First-principles data

Calculations on Ti2CoNi (space group I4/mmm) with DFT-r2SCAN yield a bulk modulus of 166 GPa.
Calculations on Cu5Au2Al (space group I4/mmm) (on the lattice of Cu5Zn2Al) with DFT-PBEsol yield a bulk modulus of 241 GPa.
Calculations on ordered Sn₀.₅Si₆.₅C (space group #111) with MACE-MPA-0 (machine-learned potential) yield a bulk modulus of 76 GPa.
Calculations on Al₄Co₂Fe (space group #139) with MACE-MPA-0 (machine-learned potential) yield a bulk modulus of 150 GPa.
Calculations on Ta₄Sb₂AsP (space group #164) with DFT-r2SCAN yield a bulk modulus of 146 GPa.
Calculations on In₃AgP₂Te₂ (space group #115) with DFT-PBEsol yield a bulk modulus of 55 GPa.
Calculations on NiAg (space group #123) with DFT-PBEsol yield a bulk modulus of 160 GPa.
With DFT-PBEsol, we obtain for WLa₄As₂Te (space group #10) a bulk modulus of 66 GPa.
With PET-MAD-S 1.6 (machine-learned potential), we obtain for AlIn₃P₂As₂ (space group #156) a bulk modulus of 64 GPa.
Calculations on CsScSe₂ (space group #166) with DFT-r2SCAN yield a bulk modulus of 42 GPa.
With PET-OMat-S (machine-learned potential), we obtain for Ru₂PtCoSi₅ (space group #156) a bulk modulus of 168 GPa.
Calculations on LaFAt2 (space group R3m) with HSE06+D3 yield a bulk modulus of 18 GPa.
Calculations on TaGa₂SbO₈ (space group #65) with DFT-PBEsol yield a bulk modulus of 205 GPa.
With DFT-PBEsol, we obtain for CdHgMgS₃ (space group #156) a bulk modulus of 60 GPa.
With DFT-HSE06, we obtain for aluminum selenide (space group #109) a bulk modulus of 28 GPa.
With DFT-r2SCAN, we obtain for Sn₂MgPbTe₄ (space group #65) a bulk modulus of 45 GPa.
Calculations on ZnCu₂Ni₆ (space group #69) with DFT-r2SCAN yield a bulk modulus of 189 GPa.
Calculations on Ni₃Ru (space group #221) (cell parameters taken from RuPd₃) with DFT-r2SCAN yield a bulk modulus of 59 GPa.
With rVV10, we obtain for C6N4 (space group P21/c) a bulk modulus of 11 GPa.
With SevenNet-0 (machine-learned potential), we obtain for NiMo₈ (space group #139) a bulk modulus of 245 GPa.
With DFT-PBEsol, we obtain for Ni₂PtCo₂Fe₃ (space group #69) a bulk modulus of 226 GPa.
Calculations on Ti₇LaO₁₂ (space group #204) with MACE-MPA-0 (machine-learned potential) yield a bulk modulus of 221 GPa.
Calculations on AlGaHgSe₃Te (space group #1) with DFT-PBEsol yield a bulk modulus of 35 GPa.
Calculations on ordered Hf₂Te₀.₅S₀.₅ (space group #187) (P6̄m2 configuration, 50% heteroatomic pairs) with PET-OMAD-S (machine-learned potential) yield a bulk modulus of 115 GPa.